| crystal | case | method | remark | result |
|---|---|---|---|---|
| Ru(0001) surface with a monolayer of hydrogen adsorbed at fcc hollow sites | surface Ru atom (bonded to 2 H and 9 Ru; level with the adsorbate-free surface's top heavy atom; one of 3 alike) beside reacted NEt3 (turned into C6H16N (with H from the slab, with no bond to the surface)), at a coverage of 0.99/nm² | RPBE ΔSCF on r²SCAN+rVV10 geometries | its lab check passed, but had no case like this; other products may be lower | core-level Ru 3d5/2 binding energy (from the Fermi level, calibrated to one measured line) 279.72 eV; core-level Ru 3d5/2 binding-energy shift (relative to the substrate's own line) -0.27 eV |
| pristine RuAl(110) | surface Ru atom (bonded to H, 6 Al and 4 Ru; level with the adsorbate-free surface's top heavy atom; one of 2 alike) beside reacted Pt(MeCp)Me3 (split into C8H12Pt (on Al and Ru), CH3 (on Al and Ru) and H (on Ru)), at a coverage of 1.00/nm² | PBEsol ΔSCF on r²SCAN+rVV10 geometries | its lab check passed, but had no case like this; its calibration, in a metal, may not carry over; other products may be lower | core-level Ru 3d5/2 binding energy (from the Fermi level, calibrated to one measured line) 278.56 eV |